Computed values

In3As2 (space group R-3m) by HSE12s (remark: without LO-TO splitting) -> maximum zone-center phonon frequency (no LO-TO splitting) 153 cm^-1
KVBr6 (space group C2/m) by PET-OMat-S (machine-learned potential) (remark: without LO-TO splitting) -> maximum zone-center phonon frequency (no LO-TO splitting) 237 cm^-1
Ti6PdCu (space group Pm-3) by PET-OMAD-S (machine-learned potential) (remark: without LO-TO splitting) -> maximum zone-center phonon frequency (no LO-TO splitting) 269 cm^-1
NbIrCo2 (space group P4/mmm), -1.6% biaxial strain in the (110) plane by PET-OMat-S (machine-learned potential) (remark: without LO-TO splitting) -> maximum zone-center phonon frequency (no LO-TO splitting) 241 cm^-1
Mg4NiRh (space group Cmmm), -3% biaxial strain in the (010) plane by DFT-PBEsol (remark: without LO-TO splitting) -> maximum zone-center phonon frequency (no LO-TO splitting) 330 cm^-1
MgPd2Al (space group Fm-3m) by DFT (LDA) (remark: without LO-TO splitting) -> maximum zone-center phonon frequency (no LO-TO splitting) 314 cm^-1
Ca3ZnO4 (space group Cmmm) by MACE-MPA-0 (machine-learned potential) (remark: without LO-TO splitting) -> maximum zone-center phonon frequency (no LO-TO splitting) 491 cm^-1
Bi2Cl2I3Br (space group P1) by DFT (LDA) (remark: without LO-TO splitting) -> maximum zone-center phonon frequency (no LO-TO splitting) 208 cm^-1